Computed values

[r2SCAN+SOC] MoTa in #227, lattice fixed to that of WMo: density of electronic states g(E) within roughly 0.2 eV on either side of the Fermi level = 0.644 states/eV per atom
[DFT-HSE06] W2TiSe6 in P-6m2 (remark: doubtful: the gap is so narrow that the bands may be crossed or inverted): computed direct band gap = 1.315 eV